{"formula": "an O vacancy near the interface of HfO2 on Si(001)", "case": "3.8 Å into the amorphous HfO2 from interface 1, the upper (001) face of Si against HfO2, at a site bonded to 4 Hf", "xc": "r2SCAN", "remark": "one site in one model; shallow levels aren't counted; a lower structure may be missing", "most stable charge state over the full Si bandgap [e]": 2}
{"formula": "a Si dangling bond (backed by two O and one Si) with added NH2 near the interface of SiO2 on Si(110)", "case": "1.4 Å into the amorphous SiO2 from interface 1", "xc": "r2SCAN", "remark": "one site in one model; shallow levels aren't counted; a lower structure may be missing", "most stable charge state over the full Si bandgap [e]": 0.00}
{"formula": "nitrogen vacancy near the Si4O5N2/Si(001) interface", "case": "a-Si4O5N2 side, 1.9 Å from interface 2, site with 3 Si nearest neighbors", "xc": "HISS", "remark": "one site in one model; shallow levels aren't counted; the defect moves or rebonds away from this site", "most stable charge state over the full Si bandgap [e]": 1}
{"formula": "S-decorated N vacancy close to the interface of Si3N4 on Si(001)", "case": "0.1 Å from interface 1 on the Si side", "xc": "r2SCAN", "remark": "one site in one model; shallow levels aren't counted", "most stable charge state over the full Si bandgap [e]": 1}
{"formula": "a Si dangling bond (backed by two Si and one O) with added H near the interface of HfO2/nitrided SiO2 on Si(001)", "case": "0.4 Å into the Si from interface 1, the upper (001) face of Si against SiO2", "xc": "HSE06", "remark": "one site in one model; shallow levels aren't counted; a lower structure may be missing", "most stable charge state over the full Si bandgap [e]": 0.00}
{"formula": "a Si dangling bond (backed by two Si and one O) with added F near the interface of Al2O3 on Si(001)", "case": "0.6 Å into the Si from interface 2, the lower (001) face of Si against Al2O3", "xc": "HSE06", "remark": "one site in one model; shallow levels aren't counted; a lower structure may be missing", "most stable charge state over the full Si bandgap [e]": 0.00}
{"formula": "complex of added H and an N dangling bond (two Si nearest neighbors) in the vicinity of the Si2N2O/Si(001) interface", "case": "at a depth of 3.2 Å in amorphous Si2N2O from interface 2", "xc": "r2SCAN", "remark": "one site in one model; shallow levels aren't counted; a lower structure may be missing", "most stable charge state over the full Si bandgap [e]": 0.00}